## gaseous Ir(C5Me5), name: (pentamethylcyclopentadienyl)iridium
G0W0@ωB97X-D3(BJ)//ωB97X-D3(BJ) results
remark: not checked against measurements; a ground state's spin is unsure
binding energy of occupied level 25 (counted from the highest, with levels of like energy grouped): 24.4 eV
binding energy of occupied level 26 (counted from the highest, with levels of like energy grouped): 27.1 eV

## gaseous Rh(C5Me5)(CO)2, name: dicarbonyl(pentamethylcyclopentadienyl)rhodium
G0W0@ωB97X-D3(BJ)//ωB97X-D3(BJ) results
remark: not checked against measurements
binding energy of occupied level 25 (counted from the highest, with levels of like energy grouped): 23.1 eV
binding energy of occupied level 26 (counted from the highest, with levels of like energy grouped): 24.5 eV
binding energy of occupied level 27 (counted from the highest, with levels of like energy grouped): 27.2 eV
binding energy of occupied level 28 (counted from the highest, with levels of like energy grouped): 34.0 eV